First-principles data

MnCr4Al in F-43m
functional: RPA@PBEsol
remark: doubtful: it includes the strain energy of another functional's geometry
formation energy per atom: 0.13 eV/atom